Crystal & System & Theory & Remark & Change in adsorption energy from the clean surface (positive if weaker) [eV] \\
\hline
NH2NH adsorbed on Mo(321) precovered with 3.0 (CH3)3CN per nm² & 1.67 nm² cell & rev-vdW-DF2 & this method missed its lab check on clean surfaces; the layer rearranges into a lower form than its reference; the search may have missed a lower arrangement of the layer; the clean surface's cell may differ in width & 0.33 \\